Simulation summary

Task: estimate the HSE06 hybrid DFT result for La2CoPtO6 (P21/c).
Answer: net spin moment 0.30 μ_B/atom

Task: estimate the r2SCAN+rVV10 result for FePd8 (I4/mmm).
Answer: net spin moment 0.70 μ_B/atom

Q: What does OFR2 give for BaIrPtS2O4 (C2)?
A: The net spin moment is 0.28 μ_B/atom.

Q: What does r2SCAN meta-GGA give for a film with its surfaces parallel to the (10-10) planes of TaCrGe (film thickness ~12 Å, plane indexed on the ordered lattice)?
A: The net spin moment is 0.31 μ_B/atom.

Task: estimate the HSE06 hybrid DFT result for the (110) surface of FeCo4Pt5 (Pmmm) (8.6 Å film).
Answer: net spin moment 1.41 μ_B/atom

Q: What does DFT (PBEsol) give for the Fe3Ni2 (100) surface (Pmna) (6.0 Å slab)?
A: The net spin moment is 1.87 μ_B/atom.

Task: estimate the DFT (PBEsol) result for the Cr2CoC (010) surface (Pnma) (9.7 Å slab).
Answer: net spin moment 0.30 μ_B/atom

Q: What does r2SCAN meta-GGA give for the Co4Ni (001) surface (Immm) (6.1 Å slab)?
A: The net spin moment is 1.61 μ_B/atom.

Q: What does r2SCAN meta-GGA give for the ZnReF6 (11-20) surface (R-3) (10.3 Å slab)?
A: The net spin moment is 0.38 μ_B/atom.

Q: What does DFT-LDA give for the Eu2O2S (10-11) surface (P-3m1) (11.9 Å slab)?
A: The net spin moment is 2.40 μ_B/atom.

Q: What does HSEsol give for the CoAuIn (11-20) surface (P3m1) (8.9 Å slab)?
A: The net spin moment is 0.62 μ_B/atom.

Q: What does HISS give for the Co4ZnGa3 (110) surface (P4/mmm) (6.0 Å slab)?
A: The net spin moment is 0.85 μ_B/atom.